DFT results

## interstitial Sb in amorphous Mo2C, optimized from starting points in the largest free-volume pockets, avg. over sites
DFT-r2SCAN results
remark: a learned potential made the glass
Bader charge of Sb at the transition state of the easiest hop: -0.26 e
VB(Sb) at the TS of the lowest-Ea hop: 19.5 Å^3
magnetic moment of Sb at the saddle point of the jump with the lowest migration barrier: 0 μB
distance between Sb and the closest neighboring atom at the saddle point of the lowest-barrier jump: 2.56 Å

## NbN (P-6m2), Sb migration by the interstitial mechanism
DFT-r2SCAN results
Q_Bader(Sb), lowest-energy state: -0.64 e
magnetic moment of Sb in the lowest-energy state: 0 μB
defect relaxation volume in the ground state: 33.2 Å^3
shortest Sb-Nb distance in the lowest-energy state: 2.46 Å
shortest Sb-N distance in the lowest-energy state: 2.95 Å

## Sb_Ni in a-Ni60Nb40, average over sites
DFT-r2SCAN results
remark: a learned potential made the glass
net atomic charge of Sb from Bader analysis: -0.53 e
volume of the Bader basin of Sb: 20.1 Å^3
Sb magnetic moment: 0 μB
separation of the antimony atom from its closest neighbor: 2.47 Å

## cubic AlN (F-43m), Sb_Al at the (111) intrinsic stacking fault, defect charge of 0
r2SCAN (VASP) results
Bader charge of Sb at the site nearest the fault plane: 1.4 e
closest antimony–nitrogen contact at the position nearest the plane of the fault: 2.125 Å
off-center displacement of Sb at the site closest to the fault plane: 0.28 Å
antimony Bader net charge away from the fault (bulk-like site): 1.3 e
shortest Sb–N bond length far from the fault: 2.112 Å
off-site shift Δr(Sb) at a site remote from the fault: 0.35 Å